Computed values

Compound & Symmetry & Case & Method & Remark & Result \\
\hline
a-InGaZnO4 (low density, 5.24 g/cc) & - & Zn atom (bonded to 4 O; 3.06 Å from the defect) at an O vacancy (charge +2; the missing O was bonded to 2 In and 2 Zn; nearest metals Zn at 2.3 Å, In at 2.5 Å, Zn at 3.1 Å, Ga at 3.3 Å and In at 3.3 Å) & HSE06 on r2SCAN geometries & such values missed their lab check; a learned potential made the glass & C_Q(⁶⁷Zn) -35.3 MHz \\
BCl3 adsorbed on hydroxylated monoclinic HfO2(-111), with 2.3 terminal OH and 2.3 bridging OH per nm² & - & coverage 0.76 per nm², intact & ωB97M-V//r2SCAN+rVV10 & not checked against measurements; a bond of the surface opens & energy of adsorption, negative when adsorption is favorable -2.46 eV \\
CH2 adsorbed on the Si-terminated TaSi2(10-12) surface & - & - & RPBE//rev-vdW-DF2 & the same calculation in rev-vdW-DF2 missed its lab check; the surface itself rearranges & formation energy relative to CH4(g) and H2(g) 1.04 eV \\
substitutional Cl on the Al site at the Σ3 (111)[1-10] symmetric tilt grain boundary of CsCl-type RuAl & - & area per solute atom of 0.62 nm² & RPBE & not checked against measurements & solute binding energy at the most stable site relative to a substitutional site in bulk RuAl, negative if bound -1.00 eV \\
(010)-oriented monoclinic HfO2 between two (001)-oriented TiN electrodes with O added at an areal density of 3.7 nm⁻² & - & O atom (bonded to 1 Ti at 1.82 Å and 1 Hf at 1.95 Å with an angle of 119°; 1.9 Å into the monoclinic HfO2(010) from the electrode's outer plane) in a stack & PBEsol ΔSCF on r2SCAN geometries & atoms' shifts narrowly missed their lab check; one small model of the interface; the oxide's binding energies are probably too high & O 1s CEBE (zero at EF, scale calibrated to one measured line) 530.02 eV \\
amorphous SiO2 of ordinary density, built by bond switching & - & one Kr atom & r2SCAN+rVV10 & this method missed its lab check on average over such films; the glass is a bond-switching model & permeation energy barrier ΔE_perm (top of the easiest pathway through the glass, with the free gas as zero), median value for 5 cells 1.49 eV; activation energy for permeation with ZPE correction (peak of the most favourable route through the glass, measured from the free gas, median across 5 cells) 1.51 eV; 5-cell median of the bottleneck energy on the easiest diffusion path through the glass, relative to the most stable site 1.66 eV; diffusion barrier including zero-point energy, from the lowest-energy site to the top of the easiest path through the glass (median over 5 cells) 1.68 eV \\
Si(100)-(2×1) with two H atoms per dimer, one at each end & - & surface Si atom (bonded to H and 2 Si, and to C of the adsorbate; 0.1 Å above the adsorbate-free surface's top heavy atom) beside reacted CF3COOH (inserted into a surface Si-Si bond), surface coverage 0.85 nm⁻² & r2SCAN ΔSCF on r2SCAN+rVV10 geometries & other products may be lower & Si 2p3/2 BE (vs. E_vac of the adsorbate-free surface, one-point calibration to experiment) 104.49 eV; Si 2p3/2 binding energy shift relative to the substrate peak 0.64 eV; initial-state Si 2p3/2 chemical shift referenced to the substrate signal 0.17 eV; final-state relaxation term in BE(Si 2p3/2) − BE(substrate Si 2p3/2) 0.47 eV \\
isolated neutral Cs–Re diatomic system & - & lowest state found, φ defined by V(r) = (Z_1Z_2e²/4πε_0r)φ(r) & scalar-relativistic r2SCAN & not checked against measurements; lacks spin-orbit coupling, which matters here & screening function of the repulsive pair potential at 1.2 Å 0.00280; screening function of the repulsive pair potential at 1.3 Å 0.00200; screening function of the repulsive pair potential at 1.4 Å 0.00142; screening function of the repulsive pair potential at 1.5 Å 0.00101; screening function of the repulsive pair potential at 1.6 Å 0.000711; screening function of the repulsive pair potential at 1.8 Å 0.000334 \\
dangling bond on an N atom bonded to three Ga, near SiO2/polar-GaN interfaces & - & SiO2/N-polar GaN(000-1) interface 2, 1.0 Å away on the GaN side, EF = EV(GaN), relative to H2 molecules & HISS & one site in one model; not checked against measurements & E_form(q = 0) with respect to the H-passivated site 2.69 eV; E_form(q = -1) with respect to the H-passivated site 4.79 eV \\
orthorhombic Cu3Ti & Pmmn, orthorhombic & after r2SCAN structural relaxation, unit cell with a < c < b & PBEsol & - & Fermi velocity averaged over the Fermi surface 3.27 ×10⁵ m/s \\
cubic Al2Ru3La5 & I2_13, cubic & at the r2SCAN equilibrium geometry & HSE06 & - & Fermi velocity averaged over the Fermi surface 3.07 ×10⁵ m/s \\
Mo(110) with 3.6 Cl per nm² on its terrace & - & etch step *MoO2Cl + *Cl → MoO2Cl2(g) (the Mo is an adatom, and takes Cl from the terrace), 1.12 nm² cell & r2SCAN+rVV10 & not checked against measurements & E_rxn to the isolated products 6.01 eV; reaction energy to the adsorbed products, before desorption 0.64 eV; ΔE_des of the gaseous product 5.37 eV; ΔE_reaction (product adsorbed, most stable form found) 0.44 eV; ΔE_des of the volatile product from its most stable adsorbed configuration located 5.57 eV \\